DFT results

crystal; case; theory; remark; energy relative to 0.5 perovskite BaTiO3 + 0.5 perovskite CaHfO3 [meV per formula unit]
perovskite-phase BaTiO₃ with Ca occupying 4 of the Ba sites and Hf occupying 4 of the Ti sites in 8 formula units; one SQS supercell, lattice and ions fully relaxed; HSE06 on r2SCAN+rVV10 geometries; "not checked against measurements; the perovskite cell's tilts and polarity may come from its cation order"; 169.8